First-principles data

crystal & case & functional & remark & thermochemical threshold E$_{th}$(0 K) [eV] \\
\hline
gas-phase dissociative ionization e⁻ + GeMe3(NHtBu) → GeMe3⁺ + NHtBu + 2 e⁻ & - & B2GP-PLYP-D3(BJ)//ωB97X-D3(BJ) & not checked against measurements & 9.82 \\
gas-phase dissociative electron attachment e⁻ + HfMeCl3 → HfCl3⁻ + CH3 & - & PBE0-D3(BJ)//ωB97X-D3(BJ) & not checked against measurements & 2.12 \\
the gas-phase dissociative electron attachment e⁻ + CHF2CF2CHF2 → CHF2CF2CF2⁻ + H & parent molecule: 1,1,2,2,3,3-hexafluoropropane & r²SCAN-D4//ωB97X-D3(BJ) & not checked against measurements & 2.44 \\
the gas-phase dissociative electron attachment e⁻ + PdH → Pd + H⁻ & - & ωB97M-V//ωB97X-D3(BJ) & not checked against measurements & 1.38 \\
gas-phase dissociative electron attachment e⁻ + GaMe2(OSiMe3) → GaMe2⁻ + OSiMe3 & - & r²SCAN-D4//ωB97X-D3(BJ) & not checked against measurements & 3.76 \\
the gas-phase dissociative electron attachment e⁻ + InCl3(OH2) → InCl2(OH2) + Cl⁻ & - & ωB97M-V//ωB97X-D3(BJ) & not checked against measurements & 0.28 \\
electron-capture-induced dissociation of vapor-phase Ga(OSiH$_3$) into SiH$_3$O and Ga⁻ & - & CCSD(T)//ωB97X-D3(BJ) & not checked against measurements; an atom's spin-orbit lowering may be too small & 4.86 \\
gas-phase dissociative ionization e⁻ + GaMeCl2 → GaCl2⁺ + CH3 + 2 e⁻ & - & B2GP-PLYP-D3(BJ)//ωB97X-D3(BJ) & not checked against measurements & 11.28 \\
gas-phase DEA pathway of SiH$_3$(OCH$_2$CF$_3$) with SiH$_3$⁻ as the ionic fragment and OCH$_2$CF$_3$ as the neutral fragment & - & r²SCAN-D4//ωB97X-D3(BJ) & not checked against measurements & 3.13 \\
the gas-phase dissociative electron attachment e⁻ + AlMe2(O2CH) → AlMe(O2CH) + CH3⁻ & - & r²SCAN-D4//ωB97X-D3(BJ) & not checked against measurements & 3.55 \\
gas-phase dissociative electron attachment e⁻ + Si2H5(NiPr2) → SiH3SiH2NCH(CH3)2⁻ + iPr & parent molecule: (diisopropylamino)disilane & PBE0-D3(BJ)//ωB97X-D3(BJ) & not checked against measurements & 1.31 \\
electron-induced loss of a singly charged oxygen cation from gas-phase CrO$_2$Br$_2$ leaving neutral CrOBr$_2$ and 2 free electrons & - & PBE0-D3(BJ)//ωB97X-D3(BJ) & not checked against measurements; the double hybrid and the other functionals disagree & 17.43 \\
gas-phase dissociative electron attachment e⁻ + SiCl3(Me-amd) → SiCl2(Me-amd) + Cl⁻ & Me-amd: N,N'-dimethylacetamidinato & ωB97M-V//ωB97X-D3(BJ) & not checked against measurements & 1.11 \\
the gas-phase dissociative electron attachment e⁻ + HfCpMe3 → HfCpMe2⁻ + CH3 & - & r²SCAN-D4//ωB97X-D3(BJ) & not checked against measurements & 2.92 \\
e + LaF$_3$ → F + LaF$_2$+ + 2e (dissociative ionization, gas phase) & - & r²SCAN-D4//ωB97X-D3(BJ) & not checked against measurements & 12.26 \\
gas-phase negative ion formation via e⁻ + ClOF → ClO⁻ + F & - & CCSD(T)//ωB97X-D3(BJ) & not checked against measurements & -0.72 \\